Computed values

At the one-shot HSE06 on r2SCAN+rVV10 orbitals and geometries level, an unsupported 6-cation-layer ZrO₂ (1̄11) slab cleaved from the monoclinic P21/c phase (2×1 cell, bare, doped with 1 Si for Zr per 89 Å² cell, dopants in the middle layers) (remark: not checked against measurements) shows a ΔE_sol (reactant α-cristobalite, product m-ZrO₂) of 2.278 eV per Si.